First-principles data

Within r2SCAN meta-GGA, an O atom (bonded to 2 In and 1 Ga at 1.93 to 2.18 Å) in a-InGaZnO4 (quenched, defect-free, sample ID 7) (remark: such values missed their lab check; a learned potential made the glass) is found to have a quadrupole coupling C_Q of ¹⁷O of 4.33 MHz and a field-gradient asymmetry η of 0.14.